Simulation summary

With RPBE//rev-vdW-DF2, we obtain for the reaction BHBr* → BH* + Br* on Mo(321) (remark: not checked against measurements) a reaction energy relative to isolated adsorbed species, without coadsorbate interactions of -1.84 eV. With optB88-vdW//r2SCAN+rVV10, we obtain for the reaction Ru(C6H6)(chd) → Ru(C6H6)* + chd (with further changes of bonds; Ru(C6H6)(chd) = (benzene)(1,3-cyclohexadiene)ruthenium) on non-crystalline SiO$_{2}$ with 4.1 surface OH groups per square nanometer (A = 1.45 nm² per cell) (remark: not checked against measurements; one patch of a glass that a learned potential made; other bonds change too; the slab has a lower form) a reaction energy from the separated reactants to the separated products of 1.12 eV.